Calculated properties

Compound  Space group  System  Functional  Remark  Result
amorphous In-Ga mixed oxide with a molar In-to-Ga ratio of 1:1  -  O atom (neighbours Ga at 1.96 Å (which has 5 O), Ga at 1.99 Å (4 O), In at 2.31 Å (6 O), In at 2.41 Å (7 O); 2.33 Å from the defect) at an O vacancy with one H 3.1 Å away (charge 0; as H on metal; the missing O was bonded to 1 In and 2 Ga; the metals nearest to the vacant site are Ga at 1.9 Å, Ga at 2.2 Å, In at 2.2 Å, Ga at 2.6 Å and Ga at 3.5 Å)  LAK on r²SCAN geometries  not checked against measurements; a learned potential made the glass; it may ionize in a larger cell; this form is never the stable one in HSE06  A_iso(¹⁷O) -41.4 MHz; principal ¹⁷O hyperfine coupling constant of smallest magnitude -31.7 MHz; intermediate-magnitude principal value of the ¹⁷O hyperfine tensor -31.9 MHz; ¹⁷O hyperfine tensor eigenvalue of greatest magnitude -60.6 MHz
hexagonal Re  P63/mmc  freestanding 2.23 nm thick membrane with (0001) surface orientation, made, 10-atomic-layer film with current flowing along [1-100] at 300 K  PBEsol + non-self-consistent spin-orbit coupling on rescaled r²SCAN geometries  not checked against measurements  Sharvin conductance per unit width with E_F shifted by -0.2 eV 33.3 G₀/nm; Sharvin conductance per unit width with E_F shifted by -0.1 eV 31.8 G₀/nm; Sharvin conductance per unit width with E_F shifted by +0.1 eV 26.8 G₀/nm; Sharvin conductance per unit width with E_F shifted by +0.2 eV 26.0 G₀/nm
gas-phase proton-transfer reaction MoCl2I2 + HI → MoClI3 + HCl  -  -  ωB97X-D3(BJ)  -  ΔS of reaction at 1 bar and 298 K -9.6 J/(mol K); reaction zero-point energy change ΔE_ZPE 2.2 kJ/mol
gas-phase dissociative electron attachment e⁻ + MgCp(SiMe3) → Mg(SiMe3)⁻ + Cp  -  -  r²SCAN-D4//ωB97X-D3(BJ)  not checked against measurements  0 K thermochemical limit for the reaction 2.67 eV
bare tetragonal W2N(001), of the β-Mo2N type  -  ordered monolayer of the amine C18H39N (R-NH2 → RNH2*, R = octadecyl)  r²SCAN+rVV10 on rev-vdW-DF2 geometries  this kind of calculation missed its lab check  most favorable packing density by energy per molecule (3.64 or 5.46) 3.64 molecules/nm²
unpassivated Pd(111) surface  -  reaction Ti(NMe2)4 → Ti(NMe2)3* + NMe2* (dissociative adsorption), surface cell area 1.05 nm²  r²SCAN+rVV10  r2SCAN+rVV10's magnetism here may be an artefact  ΔE_ZPE of adsorption, prior to reaction 0.00 eV; zero-point energy correction to the reaction energy from the separated reactants to the product -0.08 eV
cubic Ga3AlP4  P-43m  interstitial Mg atom, chemically ordered alloy  HSE06  -  d_min(Mg–P), q = 0 2.37 Å
Cu(100) (clean surface)  -  F atom (bonded to 2 Cu of the surface; F-surface Cu 2.01 Å) of reacted SF6 (split into F3S (with no bond to the surface) and 3 × F (on Cu)), coverage = 0.99/nm2  r²SCAN on r²SCAN+rVV10 geometries  other products may be lower  atoms-in-molecules (AIM) charge on F in the ground state -0.73 e; Bader charge of F with the core hole (hole charge included) -0.07 e; screening electrons gained by the adsorbate with the core hole (Bader count, which overstates charge transfer) 0.38
amorphous In-Zn mixed oxide with a molar In-to-Zn ratio of 5:1  -  O atom (bonded to 4 In; 2.70 Å from the defect) at interstitial H (charge -1; as H on metal; nearest metals In at 1.8 Å, In at 1.9 Å, Zn at 2.2 Å, Zn at 3.5 Å and In at 3.5 Å)  LAK on r²SCAN geometries  such values missed their lab check; a learned potential made the glass; usually not the lowest form at this charge  C_Q (e²qQ/h) of ¹⁷O 2.97 MHz
aqueous H3PO4 etching step breaking the Si-O bond of SiH(CH3)2-OSiH3 (silylated oxide or low-k film cluster model)  -  3 more waters included explicitly, 1 mol dm⁻³ etchant, proceeds directly with no adduct  LC-ωPBE-D3(BJ)/SMD//B3LYP-D4  this method missed its lab check  ΔG‡ at 25 °C (maximum rise in G from the reactants or any prior minimum) 86.6 kJ/mol; log10 of the Eyring rate constant per bond (s⁻¹) at 25 °C and 1 M etchant -2.4
nitrogen vacancy with an added hydrogen atom near the interface of Al2O3 deposited on GaN(0001)  -  6.2 Å from the Al2O3/N-face GaN(000-1) interface (interface 2), on the GaN side  TASK  one site in one model; shallow levels aren't counted; the passivant doesn't stay bonded at the defect  lowest-energy charge state with the Fermi level at the GaN valence band edge 2 e; equilibrium charge state with E_F at the conduction band edge of GaN 0.00 e
interface-adjacent H interstitial at the coherent Al0.25Ga0.75As/GaAs(001) heterointerface  -  7.0 Å into GaAs from interface 2, bonded to 1 As + 1 Ga at charge +1 and to 1 Ga at charge -1  HSE06  one site in one model; its depth differs with its charge; this method missed its lab check  U_eff (q = 0) -0.87 eV
amorphous In-Zn mixed oxide with a molar In-to-Zn ratio of 1:1  -  In atom (bonded to 6 O at 2.10 to 2.35 Å), quenched structure 6, no defects  r²SCAN  such values missed their lab check, which had only other elements; a learned potential made the glass  ¹¹⁵In quadrupole coupling C_Q (eQV_zz/h) 242 MHz; η_Q 0.30
amorphous In-Ga oxide (In:Ga = 2:1)  -  108 O atoms, defect-free, quenched sample 7  HSE06 on r²SCAN geometries  such values missed their lab check; a learned potential made the glass  mean absolute ¹⁷O NQCC (C_Q) over all O nuclei 3.80 MHz; average magnitude of C_Q(¹⁷O) for the 55 O atoms bonded to 3 metals 4.87 MHz; average magnitude of C_Q(¹⁷O) for the 52 O atoms bonded to 4 metals 2.69 MHz
threefold-coordinated Ge with a dangling bond, bonded to two Ge and one Si, near the interface of SiO2 on strain-relaxed Si0.25Ge0.75(001)  -  0.5 Å into the Si0.25Ge0.75 from interface 2, total charge 0, reaction: Ge-H → H in one of that atom's back bonds  RPBE + transition-state theory with a kT/h prefactor  one path at one site in one model; the same calculation in HSE06 missed its lab check  log10 of the forward rate constant (s⁻¹) from the ZPE-corrected barrier at 125 °C -2.1; log10 of the forward rate constant (s⁻¹) from the ZPE-corrected barrier at 400 °C 4.3
amorphous In-Zn mixed oxide with a molar In-to-Zn ratio of 1:2  -  O atom (bonded to 1 In and 3 Zn at 1.96 to 2.19 Å), quenched structure 6, no defects  r²SCAN  such values missed their lab check; a learned potential made the glass  C_Q (e²qQ/h) of ¹⁷O -2.02 MHz; η_Q 0.44